With r2SCAN, we obtain for a neutral V_As center in Ti2NAs (space group P6_3/mmc) (32-atom cell) a DOS within ~0.4 eV of EF of 0.426 states/eV per atom.

Calculations on a Zn_Mg center in MgCu5 (space group P6/mmm) (1 in 6) with r2SCAN yield a DOS within ~0.4 eV of EF of 0.322 states/eV per atom.

With EV93, we obtain for PrRu2Ge2 (space group I4/mmm) a DOS within ~0.4 eV of EF of 1.123 states/eV per atom, a spin polarisation near the Fermi level of 54.32 % and a maximum atom-resolved spin moment of 2.006 μ_B.

With PBEsol, we obtain for a Co_Zn center (site 2 of 3) in Ba2Zn4In3Sn (space group C222) (1 in 12) a DOS within ~0.4 eV of EF of 0.493 states/eV per atom, a spin polarisation near the Fermi level of -6.84 % and a maximum atom-resolved spin moment of 1.225 μ_B.

Calculations on a Fe_Ni center (site 2 of 3) in NiAl (space group P3m1) (16.7% Fe) with PBEsol yield a DOS within ~0.4 eV of EF of 0.649 states/eV per atom, a spin polarisation near the Fermi level of -14.91 %, a net spin magnetisation per cell of 2.579 μ_B and a maximum atom-resolved spin moment of 2.269 μ_B.

With rev-vdW-DF2, we obtain for Pt5Se8Te2 (space group P3m1) a DOS within ~0.4 eV of EF of 0.320 states/eV per atom.

With vdW-DF2, we obtain for La2AgAuGa4 (space group Amm2) a DOS within ~0.4 eV of EF of 0.541 states/eV per atom.

Calculations on a Ga_Sb center in La3Sb (space group Pm-3m) (1 in 8) with SG4 yield a DOS within ~0.4 eV of EF of 1.203 states/eV per atom.